Calculated properties

## HgZnTi5N4 (space group P3m1, #156)
r2SCAN results
shear modulus: 110 GPa
Young's modulus: 277 GPa